amorphous SiO$_2$ film surface with an areal OH density of 4.1/nm², reaction O-H* + Ru(EtCp)(NC4H4) → O-Ru(EtCp)* + pyrrole (Ru(EtCp)(NC4H4) = (ethylcyclopentadienyl)(pyrrolyl)ruthenium) at a full inhibitor layer of acetic acid (bound by AcOH + OH* → C2H3O2* + H2O; 3.4 per nm²), less one molecule per cell,, surface cell area 1.45 nm², p = 10 Pa | transition-state theory on optB88-vdW//r2SCAN+rVV10 (remark: not checked against measurements; one patch of a glass that a learned potential made; the slab has a lower form; with estimated vibrations) | log10 of the net rate per site in s⁻¹ at 150 °C, for this reaction in the absence of competing ones -2.9 | log10 of the net rate per site in s⁻¹ at 250 °C, for this reaction in the absence of competing ones -2.2 | log10 of the net rate per site in s⁻¹ at 350 °C, for this reaction in the absence of competing ones -2.2
β-Si3N4(0001) with 6.0 OH and 6.0 NH per nm², reaction Hacac → acac* + H* (by O-H scission, opening one of the surface's Si-N bonds; Hacac = acetylacetone (enol)), 1.50 nm² cell, gas at 10 Pa | transition-state theory on r2SCAN+rVV10 (remark: this method missed its lab check on sticking probabilities; the product can fall back, so it assumes a further step that takes 1 s; the slab has a lower form; with estimated vibrations) | log10 of the net rate per site in s⁻¹ at 150 °C, for this reaction in the absence of competing ones -23.3 | log10 of the net rate per site in s⁻¹ at 250 °C, for this reaction in the absence of competing ones -21.6 | log10 of the net rate per site in s⁻¹ at 350 °C, for this reaction in the absence of competing ones -20.5 | log10 of the net rate per site in s⁻¹ at 450 °C, for this reaction in the absence of competing ones -19.6